compound  method  Sn Hirshfeld charge (first product) [e]  length of the new silicon–chlorine bond in the second reaction product [Å]  BO_Mayer(Si–Cl) of the new bond in product 2  Hirshfeld charge of the silicon atom in the second product [e]
abstraction reaction SnCl<sub>2</sub> + SiCl<sub>3</sub> → SnCl + SiCl<sub>4</sub> in the gas phase  ωB97X-D3(BJ)  0.26  2.02  1.25  0.34